Formula  Space group  Case  Theory  Remark  Calculated E_gap [eV]
ZrHgTe2  R-3m  -  AM05  doubtful: it relaxed to a cell whose proportions differ from the given one's by over 8%  0.00
LaYCN2O2  P3m1  pressure: 5 GPa  rSCAN  -  4.29